- ThRu2Ge2 (I4/mmm): r2SCAN states at the Fermi level per eV per atom of its element (Th 6d) 0.55, states at the Fermi level per eV per atom of its element (Th 5f) 0.23, states at the Fermi level per eV per atom of its element (Ru 4d) 0.44, states at the Fermi level per eV per atom of its element (Ge 4s) 0.027, states at the Fermi level per eV per atom of its element (Ge 4p) 0.17
- Sr2Ca2Bi2O (I4/mmm): r2SCAN+rVV10 elastic constant (C11) 94.6 GPa, elastic constant (C12) 30.8 GPa, elastic constant (C13) 22.3 GPa, elastic constant (C33) 86.6 GPa, elastic constant (C44) 26.8 GPa, elastic constant (C66) 51.3 GPa
- TiPdCu2Zn (P21/m): r2SCAN volume 13.5 Å³ per atom
- TiNbGaC (P63mc): r2SCAN bulk modulus 173 GPa